Calculations on a Zn atom (bonded to 4 O; 2.93 Å from the defect) at an O vacancy holding one H (charge +1; as H on metal; the missing O was bonded to 4 Zn; nearest metals Zn at 1.6 Å, Zn at 2.0 Å, Zn at 2.1 Å, Zn at 2.9 Å and Zn at 3.5 Å) in non-crystalline Ga-Zn oxide of metal composition Ga:Zn = 1:5 with DFT-r2SCAN (remark: not checked against measurements; a learned potential made the glass; without the cell's charged background, about 0.2 eV higher per unit of positive charge; with the core hole its sign may differ) yield an initial-state Zn 1s binding energy relative to the average for zinc in the defect-free film of -0.26 eV and a ΔE$_B$(Zn 1s, initial state) with respect to the same site in the defect-free cell of -0.19 eV.
With ωB97M-V/SMD//B3LYP-D4 with 12 explicit outer waters, we obtain for [Zr(C$_5$H$_7$O$_2$)$_2$(OH)$_2$] dissolved in water (octahedral, singlet, ligand bound by 4 carbonyl O; ligand, in any protonation state: acetylacetonate) a summed IAO partial charge of the outer waters of -0.19 e.
Calculations on a Sb$_{\mathrm{Al}}$ center in rhombohedral lanthanum aluminum oxide (R-3c, rhombohedral) (in its lowest form at each charge) with DFT-r2SCAN (remark: rough, as the host's stress is far from linear; not checked against measurements) yield an algebraically smallest eigenvalue of P$_{ij}$, the elastic dipole tensor, in the 0 charge state (positive if the crystal expands) of 14.9 eV, an intermediate principal elastic dipole component, charge 0 (sign convention: positive = expansive) of 36.2 eV and a P$_1$ in the 0 charge state (elastic dipole principal values ordered P$_1$ ≥ P$_2$ ≥ P$_3$, positive for dilatation of the crystal) of 36.2 eV.
With HSE06 on r2SCAN geometries, we obtain for a Ga atom (bonded to 4 O; 3.21 Å from the defect) at an O vacancy (charge +2; the missing O was bonded to 1 Ga and 3 Zn; nearest metals Zn at 2.2 Å, Ga at 2.2 Å, Zn at 2.2 Å, Zn at 2.6 Å and Ga at 3.2 Å) in amorphous In-Ga-Zn oxide (In:Ga:Zn = 2:1:3) (remark: such values missed their lab check; a learned potential made the glass; includes a lasting rearrangement of the glass; the sign means little, as η is near 1) a ⁷¹Ga quadrupolar coupling constant C_Q of -9.3 MHz.
Calculations on a germanium vacancy close to the interface between SiO$_2$ and Si$_{0.75}$Ge$_{0.25}$(110) strained to the Si lattice constant (2.8 Å into the Si0.75Ge0.25 from interface 1, at a site bonded to 4 Si) with TASK (remark: one site in one model; one charge is only metastable; the defect moves or rebonds away from this site; a nearby site is lower; a lower state of another sort isn't counted; the same calculation in HSE06 missed its lab check) yield a Fermi level position above the Si$_{0.75}$Ge$_{0.25}$ VBM where the stable charge state changes between +2 and +1 of -0.16 eV.
With DFT-r2SCAN, we obtain for a Zn atom (neighbours O at 1.94, 1.99 and 2.03 Å; H at 1.67 Å; nearest metal Zn at 2.69 Å; 1.67 Å from the defect) at an O vacancy with one H 2.1 Å away (charge -1; as H on metal; the missing O was bonded to 1 Ga and 3 Zn; the metals nearest to the vacant site are Ga at 1.5 Å, Zn at 1.7 Å, Zn at 1.8 Å, Zn at 2.0 Å and Zn at 3.3 Å) in In-Ga-Zn oxide (amorphous, 1:1:2 metal atomic ratio) (remark: not checked against measurements; a learned potential made the glass; it may ionize in a larger cell; metals trap two of the electrons, and in HSE06 such forms are almost never as stable as charge +1; without the cell's charged background, about 0.2 eV higher per unit of positive charge; with the core hole its sign may differ) an initial-state Zn 1s binding energy relative to the average for zinc in the defect-free film of 0.30 eV and a ΔE$_B$(Zn 1s, initial state) with respect to the same site in the defect-free cell of 0.45 eV.
With DFT-HSE06, we obtain for a vanadium dopant on a Si site adjacent to a Mg dopant on a Si site in 4H-carborundum (4H polytype, charge +1, spin 1, on the hexagonal site of Si and the quasi-cubic site of Si, about Cs symmetry, nucleus: Si with 4 C at 1.84 to 1.88 Å, 1.84 Å from the atom with the most spin, mean of 2 alike) (remark: the isotropic part lacks core polarization) an isotropic ²⁹Si hyperfine parameter A$_{iso}$ of 14.1 MHz and a ²⁹Si dipolar hyperfine coupling T (A∥ = a$_{iso}$ + 2T) of 0.25 MHz.
Calculations on a Mo$_{\mathrm{B}}$ center in cubic boron monophosphide (neutral, 1 unpaired electron) with HSE06 (partly with r2SCAN force constants) + T-matrix (remark: not checked against measurements; leaves out scattering by the defect's spin or reorientation; rough, as its electronic state depends on the k-points; the force constants are rough) yield a lowest phonon resonance frequency (sharp or broad resonance) in the scattering phase shifts of 3.5 THz.
With DFT-r2SCAN, we obtain for La on Hf's site next to Y on Hf's site in HfZrO4 (Pc) (polar orthorhombic phase, Hf and Zr in alternate (001) planes, charge 0) (remark: such values missed their lab check, which had only other elements) a Zr 3d binding energy shift relative to defect-free bulk in the initial-state approximation (single atom 4.8 Å from the defect centre) of 0.34 eV.
With DFT-PBEsol, we obtain for the band of the symmetric N-H stretch of weakly hydrogen-bonded NH2 bonded to Hf and Si (one mode per cell) at the reacting site before the step N-HfCl2(NH2)* + NH3 → N-HfCl(NH2)2* + HCl (earlier: HfCl4 binds at N-H and loses Cl as HCl, then NH3 replaces the grafted group's Cl with NH2, releasing HCl) on β-Si$_3$N$_4$(0001) with surface densities of 6.0 nm⁻² for NH$_2$ and 6.0 nm⁻² for NH (1.5 nm² cell) (remark: not checked against measurements) an absolute IR intensity A per cell (E-field perpendicular to the surface) of 0.6 km/mol.
Calculations on a surface Ge atom (bonded to 3 Si, and to C of the adsorbate; 2.0 Å below the adsorbate-free surface's top heavy atom) beside reacted GaMe3 (split into C2H6ClGa (with Cl from the slab, on Cl) and CH3 (on Ge)) on dimerized (100) surface of Si$_{0.5}$Ge$_{0.5}$ with (2×1) periodicity and one chlorine atom adsorbed on each dimer atom (coverage 0.82 per nm²) with r2SCAN on r2SCAN+rVV10 geometries (remark: one random arrangement of the alloy; other products may be lower) yield a Bader atomic charge q(Ge) in the electronic ground state of 0.22 e and a Bader charge of Ge with the core hole (hole charge included) of -0.45 e.
Calculations on Ir diffusion via vacancies in molybdenum monocarbide (P-6m2, hexagonal) (on Mo's site, paired with a vacancy of Mo) with optB86b-vdW on r2SCAN geometries (remark: not checked against measurements; activation energies built on it missed their lab check) yield an E$_m$ along [001] of 3.56 eV, an upper bound on the migration barrier for three-dimensional diffusion of 3.88 eV and an energy of the highest solute–vacancy exchange transition state above the lowest-energy solute–vacancy pair of 1.87 eV.
With transition-state theory on rev-vdW-DF2//r2SCAN+rVV10, we obtain for the reaction O-H* + MgCp2 → O-Mg(C5H5)* + CpH (first ligand exchange) on hydroxylated α-Al$_2$O$_3$(0001) surface bearing 5.1 terminal OH and 5.1 bridging OH per nm² (1.37 nm² cell) (remark: r2SCAN+rVV10 missed its lab check on barriers; other bonds change too) a base-10 logarithm of the forward reaction rate constant (s⁻¹) from the adsorbed complex at 100 °C of 6.0, a base-10 logarithm of the forward reaction rate constant (s⁻¹) from the adsorbed complex at 200 °C of 7.3, a base-10 logarithm of the forward reaction rate constant (s⁻¹) from the adsorbed complex at 300 °C of 8.2 and a base-10 logarithm of the forward reaction rate constant (s⁻¹) from the adsorbed complex at 400 °C of 8.9.
Calculations on adsorbed OH on Ir(211) bearing 1.6 preadsorbed 1,1,1,5,5,5-hexafluoroacetylacetonate (hfac) groups per nm² (1.82 nm² cell, hfac: hexafluoroacetylacetonate) with rev-vdW-DF2 (remark: this method missed its lab check on clean surfaces) yield a ΔE$_f$ [H$_2$O(g)/H$_2$(g) reference] of -0.65 eV.
With DFT-r2SCAN, we obtain for the recoil ejection of S from the surface of surface obtained by adding 4.8 S atoms per nm² to bare Mo(110) (kick along the outward normal to the S atom, which has 3 S-Mo bonds to the surface and is outermost, 0.84 nm² cell at 0 K) (remark: this method missed its lab check on differences between elements' cohesive energies) an unrelaxed removal energy of neutral S (all atoms fixed) of 5.85 eV.
Calculations on a Ga atom (bonded to 5 O at 1.87 to 2.00 Å) in non-crystalline Ga-Zn oxide of metal composition Ga:Zn = 5:1 (defect-free, quenched sample 4) with HSE06 on r2SCAN geometries (remark: such values missed their lab check; a learned potential made the glass; the sign means little, as η is near 1) yield a ⁷¹Ga quadrupolar coupling constant C_Q of -7.6 MHz.
With DFT-HSE06, we obtain for C$_{\mathrm{N}}$-Be$_{\mathrm{Al}}$ in wurtzite aluminium nitride (charge -1, spin 1/2, about C3v symmetry, nucleus: Al with 4 N at 1.89 to 1.90 Å, 4.79 Å from the atom with the most spin, mean of 3 alike) a ²⁷Al quadrupolar coupling constant of 0.96 MHz, an EFG asymmetry parameter η of 0.84, a spin density integrated over the atom's Voronoi cell of 0.004 electrons, a s-projected spin magnetization within the atom's PAW sphere of 0.001 electrons, a spin-up minus spin-down p occupation in the atom's PAW sphere of 0.002 electrons and an atomic d spin population ρ$_d$ (PAW sphere) of 0.001 electrons.
With transition-state theory with Eckart tunneling on PW6B95-D3(BJ)//ωB97X-D3(BJ), we obtain for gas-phase ligand exchange between Ti(CH$_3$)$_2$I$_2$ and Al(CH$_3$)$_3$ to form Ti(CH$_3$)$_3$I and Al(CH$_3$)$_2$I (remark: not checked against measurements; a lower saddle may exist; part of the path wasn't followed, so the barrier may be higher) a log₁₀ of the rate coefficient in cm³ molecule⁻¹ s⁻¹ at 100 °C in the high-pressure limit of -18.2, a log₁₀ of the rate coefficient in cm³ molecule⁻¹ s⁻¹ at 200 °C in the high-pressure limit of -17.6, a log₁₀ of the rate coefficient in cm³ molecule⁻¹ s⁻¹ at 300 °C in the high-pressure limit of -17.2 and a log₁₀ of the rate coefficient in cm³ molecule⁻¹ s⁻¹ at 400 °C in the high-pressure limit of -16.9.
With LAK on r2SCAN geometries, we obtain for a Zn atom (bonded to 4 O; 3.18 Å from the defect) at an O vacancy holding one H (charge +1; as H on metal; the missing O was bonded to 2 Ga and 1 Zn; nearest metals Ga at 2.1 Å, Zn at 2.4 Å, Ga at 2.5 Å, Ga at 2.6 Å and Zn at 3.2 Å) in non-crystalline Ga-Zn oxide of metal composition Ga:Zn = 2:1 (remark: such values missed their lab check; a learned potential made the glass) an electric quadrupole interaction constant C_Q(⁶⁷Zn) of -15.5 MHz.
Calculations on one impact of a neutral 50 eV Ar atom on free-standing single-layer graphene (incident along the normal, aimed at a point 0.1 Å from the middle of the widest gap between the top atoms, on a line that passes 1.32 Å from C at the top and 1.36 Å from C at the top, slab at 0 K, depths below the host's highest atom, negative above it) with r2SCAN molecular dynamics (remark: one trajectory, not a mean) yield an instantaneous penetration depth of the projectile at 0.8 fs of -3.17 Å, an instantaneous penetration depth of the projectile at 5 fs of -2.52 Å, an instantaneous penetration depth of the projectile at 9.3 fs of -1.87 Å, an instantaneous penetration depth of the projectile at 13.8 fs of -1.23 Å, an instantaneous penetration depth of the projectile at 16 fs of -0.98 Å and an instantaneous penetration depth of the projectile at 21.4 fs of -0.49 Å.
Calculations on an ordered monolayer of the carboxylic acid C8H8O2 (R-COOH → RCOO* + ½ H2, R = benzyl) on adsorbate-free Co(0001) surface (3.17 molecules per nm², 1 per cell) with rev-vdW-DF2 (remark: this kind of calculation missed its lab check; such tilts were far too large) yield a polar angle of the tail axis measured from the substrate normal of 73 deg.
Calculations on Tc on Ge's site in rutile GeO2 (P42/mnm) (net spin 2 μB at charge +1 and 3 μB at charge 0) with DD-r2SCAN yield a (0/+) donor level above the valence band of 1.58 eV and a donor ionization energy (0/+) of 3.42 eV.
With RPBE, we obtain for a single Pd adatom on bare NiSi(010), in the setting Pnma, whose b is the shortest axis (remark: the same calculation in r2SCAN+rVV10 missed its lab check on barriers; probably depends on the cell's size; the thin slab distorts; the surface is metastable, as it has a lower form) an activation energy for adatom hopping along the easiest direction of 0.425 eV.
With DFT-r2SCAN, we obtain for indium monoarsenide (F-43m, cubic) (in biaxial tension in (111), equal strains in the plane, free along its normal) a d(In–As) of the most stretched bond at biaxial strain ε = 0% of 2.646 Å, a d(In–As) of the most stretched bond at biaxial strain ε = 0.8% of 2.658 Å, a d(In–As) of the most stretched bond at biaxial strain ε = 2% of 2.679 Å, a d(In–As) of the most stretched bond at biaxial strain ε = 4% of 2.715 Å, a d(In–As) of the most stretched bond at biaxial strain ε = 6% of 2.752 Å and a d(In–As) of the most stretched bond at biaxial strain ε = 8% of 2.792 Å.
Calculations on gaseous C2F3 (name: trifluorovinyl radical) with binary-encounter-Bethe (BEB) theory on G0W0 levels//ωB97X-D3(BJ) (remark: this method missed its lab check) yield a maximum total EI cross section of 6.77 Å².
With DFT-r2SCAN, we obtain for monoclinic (P21/c) ZrO2 with La on 3.12% of the cation sites and Cl on 1.56% of the anion sites (stress-free, one quasi-random Zr31LaO63Cl cell) (remark: not checked against measurements) an E − E_Pca2_1 of -45.5 meV per formula unit.
With DFT-r2SCAN, we obtain for an O atom (bonded to 1 In and 3 Zn; 3.83 Å from the defect) at interstitial H (charge -1; as H on metal; nearest metals Zn at 1.6 Å, Zn at 1.7 Å, Zn at 2.8 Å, Zn at 3.1 Å and Zn at 3.2 Å) in amorphous In-Zn oxide (In:Zn = 1:3) (remark: such values missed their lab check; a learned potential made the glass; usually not the lowest form at this charge; includes a lasting rearrangement of the glass) a ¹⁷O C_Q of -1.79 MHz and an EFG asymmetry parameter η of 0.72.
Calculations on a Zn atom (bonded to 5 O; 2.76 Å from the defect) at interstitial H (charge -1; as a hydroxyl; nearest metals Ga at 2.5 Å, Zn at 2.6 Å, Zn at 2.7 Å, Zn at 2.8 Å and Ga at 2.8 Å) in non-crystalline Ga-Zn oxide of metal composition Ga:Zn = 1:2 with DFT-r2SCAN (remark: such values missed their lab check; a learned potential made the glass; metals trap two of the electrons, and in HSE06 such forms are almost never as stable as charge +1; the sign means little, as η is near 1) yield an electric quadrupole interaction constant C_Q(⁶⁷Zn) of 19.0 MHz and an EFG asymmetry parameter η of 0.95.
Calculations on a C atom (in CH3; bonded to 3 H, and to Si of the surface) of reacted Hf(MeCp)2Me(OMe) (split into C13H17ClHfO (with Cl from the slab, with no bond to the surface) and CH3 (on Si)) on Cl-terminated Si(100)-(2×1) (one Cl per dimer atom) (coverage 0.42 per nm²) with HSE06 ΔSCF on r2SCAN+rVV10 geometries (remark: not checked against measurements; other products may be lower) yield a core-level C 1s binding-energy shift (relative to C bonded to 3 H and Hf in gaseous Hf(MeCp)2Me(OMe)) of 0.80 eV.
Calculations on atomic H adsorbate on Si-terminated tetragonal WSi$_2$(112) with a preadsorbed CH$_3$ density of 4.8 per nm² (1.24 nm² cell) with RPBE//rev-vdW-DF2 (remark: the same calculation in rev-vdW-DF2 missed its lab check on clean surfaces) yield a formation energy relative to H$_2$(g) of -0.21 eV and a change in E$_{ads}$ with respect to the pristine surface (positive = less strongly bound) of 0.31 eV.
With RPBE//r2SCAN+rVV10, we obtain for the ligand transfer O* + SO2Cl2 → O-SO2Cl* + Cl*, which hands Cl to a top Hf atom (originally bonded to 6 O) on pristine monoclinic HfO$_2$(-111) (1.31 nm² cell) (remark: not checked against measurements; the barrier may be largely the molecule's release from another site; the ligand ends on another atom) an E(TS) − E(adsorbed state) of 0.68 eV, a transition-state energy vs. reactants at infinite separation of 0.94 eV and an energy barrier for the back reaction of 1.74 eV.
With r2SCAN+rVV10, we obtain for a parallel bilayer of GaSe-type InS on ZrSe2 sliding from AbC AbbA to AbC BccB stacking (sites lettered from the bottom, anions in capitals, strained to a common lattice) (remark: not checked against measurements) an energy barrier to sliding out of AbC AbbA stacking of 22.82 meV per unit cell, an area-normalised sliding barrier out of AbC AbbA stacking of 1.802 meV/Å^2, a ΔE$_{slide}$ out of AbC BccB stacking of 9.25 meV per unit cell and a peak interlayer shear stress (out of AbC AbbA stacking) of 379 MPa.